mBJ run on ordered InTe₀.₅S₀.₅ (No. 69) finished: computed lowest direct bandgap = 0.386 eV
SevenNet-l3i5 (machine-learned potential) run on LuScTi₂O₇ (No. 12) finished: compression modulus = 131 GPa
PBE run on Ti₃Ru₂Al₃ (No. 25), +0.8% uniaxial strain along [100] finished: V/N = 15.1 Å^3/atom
PBEsol run on Ti2CuAl (P4/mmm) (remark: doubtful: it includes the strain energy of another functional's geometry) finished: formation energy per atom = -0.24 eV atom⁻¹